{"formula": "Sr3LiAs2H", "sg": "Pnma", "case": "absolute temperature 600 K", "xc": "r²SCAN", "upper cut-off frequency enclosing 50% of the integrated spectral thermal conductivity κ(ω) for 100 nm grains [cm⁻¹]": 56, "upper cut-off frequency enclosing 90% of the integrated spectral thermal conductivity κ(ω) for 100 nm grains [cm⁻¹]": 114}
{"formula": "MgSrBaAsP", "sg": "Cmc2_1", "case": "absolute temperature 300 K", "xc": "r2SCAN+rVV10", "upper cut-off frequency enclosing 50% of the integrated spectral thermal conductivity κ(ω) for 100 nm grains [cm⁻¹]": 54, "upper cut-off frequency enclosing 90% of the integrated spectral thermal conductivity κ(ω) for 100 nm grains [cm⁻¹]": 175}
{"formula": "Ba2SrCaSb2O", "sg": "Immm", "case": "at 300 K", "xc": "r2SCAN+rVV10", "upper cut-off frequency enclosing 50% of the integrated spectral thermal conductivity κ(ω) for 100 nm grains [cm⁻¹]": 59, "upper cut-off frequency enclosing 90% of the integrated spectral thermal conductivity κ(ω) for 100 nm grains [cm⁻¹]": 179}
{"formula": "BaFe(SeO4)2", "sg": "P-1", "case": "at 600 K", "xc": "r2SCAN+U", "upper cut-off frequency enclosing 50% of the integrated spectral thermal conductivity κ(ω) for 100 nm grains [cm⁻¹]": 55, "upper cut-off frequency enclosing 90% of the integrated spectral thermal conductivity κ(ω) for 100 nm grains [cm⁻¹]": 199}
{"formula": "CuTlAsO4", "sg": "C2/c", "case": "absolute temperature 300 K", "xc": "r²SCAN", "upper cut-off frequency enclosing 50% of the integrated spectral thermal conductivity κ(ω) for 100 nm grains [cm⁻¹]": 67, "upper cut-off frequency enclosing 90% of the integrated spectral thermal conductivity κ(ω) for 100 nm grains [cm⁻¹]": 333}
{"formula": "ZnCd2S3", "sg": "Imm2", "case": "absolute temperature 300 K", "xc": "r²SCAN", "upper cut-off frequency enclosing 50% of the integrated spectral thermal conductivity κ(ω) for 100 nm grains [cm⁻¹]": 51, "upper cut-off frequency enclosing 90% of the integrated spectral thermal conductivity κ(ω) for 100 nm grains [cm⁻¹]": 112}
{"formula": "Rh2BaGe4S6", "sg": "Pbca", "case": "absolute temperature 600 K", "xc": "r²SCAN", "upper cut-off frequency enclosing 50% of the integrated spectral thermal conductivity κ(ω) for 100 nm grains [cm⁻¹]": 58, "upper cut-off frequency enclosing 90% of the integrated spectral thermal conductivity κ(ω) for 100 nm grains [cm⁻¹]": 119}
{"formula": "AlCuTeSe", "sg": "Cc", "case": "absolute temperature 300 K", "xc": "r²SCAN", "upper cut-off frequency enclosing 50% of the integrated spectral thermal conductivity κ(ω) for 100 nm grains [cm⁻¹]": 46, "upper cut-off frequency enclosing 90% of the integrated spectral thermal conductivity κ(ω) for 100 nm grains [cm⁻¹]": 113}